Computed values

According to rev-vdW-DF2, WZrTe4 (Cmm2) has a density of states within about 0.2 eV of the Fermi level of 0.611 states/eV per atom. At the WC level, Rb2Sc2P2S (I4/mmm) shows a density of states within about 0.2 eV of the Fermi level of 0.337 states/eV per atom.